Calculated properties

W_Ga + H near the interface of amorphous SiO₂ on amorphous InGaZnO₄, 0.3 Å into the a-InGaZnO₄ from interface 1; r²SCAN (remark: one site in one model; one charge is only metastable; the passivant doesn't stay bonded at the defect; includes a wider rearrangement of the stack; its depth differs with its charge; not checked against measurements); transition level above valence band of amorphous InGaZnO4 (+2/+1) 2.67 eV; transition level above valence band of amorphous InGaZnO4 (+2/0) 2.53 eV
N_O + H near the interface of amorphous Al₂O₃ on amorphous InGaZnO₄, 0.6 Å into the a-InGaZnO₄ from interface 2; r²SCAN (remark: one site in one model; a metastable level in HSE06; the glass itself may hold the carrier; the passivant doesn't stay bonded at the defect; includes a wider rearrangement of the stack; an unsure charge correction; the same calculation in HSE06 missed its lab check); transition level above valence band of amorphous InGaZnO4 (+6/+5) 0.94 eV; transition level above valence band of amorphous InGaZnO4 (+5/+4) 0.75 eV; transition level above valence band of amorphous InGaZnO4 (+4/+3) 1.35 eV
near-interface C_O in an a-HfO₂/a-InGaZnO₄ stack, 3.1 Å into the a-InGaZnO₄ from interface 1; HSE (remark: one site in one model; one charge is only metastable; the glass itself may hold the carrier; includes a wider rearrangement of the stack; an unsure charge correction; its depth differs with its charge; this method missed its lab check); transition level above valence band of amorphous InGaZnO4 (+6/+4) 3.28 eV; transition level above valence band of amorphous InGaZnO4 (+6/+2) 3.05 eV